Computed values

a freestanding Hf0.5Zr0.5O2 membrane with (101) faces and 8 cation layers, derived from the polar oIII polymorph (Pca2_1) (P ∥ c, alternating Hf/Zr planes, 3 H2O(ads)/37 Å² on each face) was studied in r2SCAN+rVV10 (remark: not checked against measurements; it may have no barrier to the lower form; sensitive to the arrangement of H; only metastable; the k-mesh can miss a band edge), where its ionization energy (IE) of the surface toward which the polarization points equals 4.29 eV and its depth of the conduction band minimum below the vacuum level of the positive polar face equals 1.13 eV.